Calculated properties

- cubic spinel germanium(IV) nitride, uniaxial [001] strain of +1%: GGA-PBEsol strain energy Es 0.867 meV per atom, stress along the uniaxial loading direction (positive for tension) 2.792 GPa
- Cd2KCsSPo2 (space group Cm), (001)-plane biaxial strain: +3.6%: rev-vdW-DF2 strain energy Es 8.163 meV per atom, average in-plane stress (σxx + σyy)/2 (tensile > 0) 0.932 GPa
- GaAl3N4 (space group Amm2), -1.5% biaxial strain in the (001) plane, other dimensions held: PET-OMAD-S (machine-learned potential) strain energy Es 6.624 meV per atom, average in-plane stress (σxx + σyy)/2 (tensile > 0) -6.814 GPa
- Al4NAs3 (space group Amm2), (010)-plane biaxial strain: +2%: HSE strain energy Es 7.949 meV per atom, average in-plane stress (σxx + σyy)/2 (tensile > 0) 3.255 GPa
- Al3In4P6Sb (space group Cm), shear strain of +1.5% between the [001] and [010] directions: r²SCAN strain energy Es 0.799 meV per atom, stress in shear 0.698 GPa
- TiMoSiGe3 (space group C2), (010)-plane biaxial strain: -1.5%: PET-MAD-S 1.6 (machine-learned potential) strain energy Es 8.378 meV per atom, average in-plane stress (σxx + σyy)/2 (tensile > 0) -6.105 GPa
- 3R-WS2 (space group R3m), -1.2% uniaxial strain along [1-100]: rev-vdW-DF2 strain energy Es 1.960 meV per atom, stress along the uniaxial loading direction (positive for tension) -2.822 GPa
- MoSiGe (space group P3_212), (0001) biaxial strain, ε∥ = +1.5%, ε⊥ = 0: PET-MAD-S 1.6 (machine-learned potential) strain energy Es 7.195 meV per atom, average in-plane stress (σxx + σyy)/2 (tensile > 0) 5.226 GPa
- Cu (space group Fm-3m), -1% uniaxial strain along [001]: MEAM (force field) strain energy Es 0.265 meV per atom, stress along the uniaxial loading direction (positive for tension) -0.709 GPa
- CuAgIn2Se2Te2 (space group P1), +0.75% shear strain between [010] and [100]: MACE-MPA-0 (machine-learned potential) strain energy Es 0.114 meV per atom, stress in shear 0.163 GPa
- BeZn3Te4 (space group P-4m2), -2.4% biaxial strain in the (100) plane: r²SCAN strain energy Es 10.60 meV per atom, average in-plane stress (σxx + σyy)/2 (tensile > 0) -2.660 GPa
- β-NbNO, (010)-plane biaxial strain: +0.5%: r2SCAN+D3(BJ) strain energy Es 0.775 meV per atom, average in-plane stress (σxx + σyy)/2 (tensile > 0) 2.326 GPa
- Ga2Al3P3As2 (space group R3m), -1% biaxial strain in the (0001) plane: GGA-PBEsol strain energy Es 2.402 meV per atom, average in-plane stress (σxx + σyy)/2 (tensile > 0) -1.834 GPa
- GaB2N2P (space group I-4m2), (110)-plane biaxial strain: -0.5%: GGA-PBEsol strain energy Es 0.667 meV per atom, average in-plane stress (σxx + σyy)/2 (tensile > 0) -2.179 GPa
- AgCNS (space group Pnnm), +1.5% biaxial strain in the (001) plane, other dimensions held: MACE-MPA-0 (machine-learned potential) strain energy Es 1.267 meV per atom, average in-plane stress (σxx + σyy)/2 (tensile > 0) 0.551 GPa
- BiLi2RbBr3Cl3 (space group P1), (100)-plane biaxial strain: +0.5%: LDA strain energy Es 0.146 meV per atom, average in-plane stress (σxx + σyy)/2 (tensile > 0) 0.153 GPa
- ordered Ga0.75Al0.25As0.5Sb0.5 (space group P3m1), (11-20) biaxial strain, ε∥ = -3%, ε⊥ = 0: optPBE-vdW strain energy Es 20.58 meV per atom, average in-plane stress (σxx + σyy)/2 (tensile > 0) -4.272 GPa
- AcNaSbH (space group P-6m2), uniaxial [0001] strain of -1%: rVV10 strain energy Es 0.591 meV per atom, stress along the uniaxial loading direction (positive for tension) -0.769 GPa
- K2BaSnI6 (space group R3), -1.6% uniaxial strain along [11-20]: MACE-MPA-0 (machine-learned potential) strain energy Es 0.408 meV per atom, stress along the uniaxial loading direction (positive for tension) -0.157 GPa
- ordered In0.25Al0.75N (space group P3m1), (0001)-plane biaxial strain: +1.6%: GGA-PBEsol strain energy Es 6.569 meV per atom, average in-plane stress (σxx + σyy)/2 (tensile > 0) 5.557 GPa
- Al4Ga2PNAs4 (space group Cm), shear strain of +1.5% between the [001] and [010] directions: r²SCAN strain energy Es 0.804 meV per atom, stress in shear 0.860 GPa
- ZnSiN2 (space group I-42d), -1% biaxial strain in the (110) plane: GGA-PBEsol strain energy Es 2.823 meV per atom, average in-plane stress (σxx + σyy)/2 (tensile > 0) -4.467 GPa
- CdSiN2 (space group I-42d), -0.75% biaxial strain in the (001) plane: PET-OMAD-S (machine-learned potential) strain energy Es 0.860 meV per atom, average in-plane stress (σxx + σyy)/2 (tensile > 0) -1.574 GPa
- ordered GaAs0.5Sb0.5 (space group Cm), uniaxial [100] strain of +3%: r2SCAN+D4 strain energy Es 8.149 meV per atom, stress along the uniaxial loading direction (positive for tension) 3.400 GPa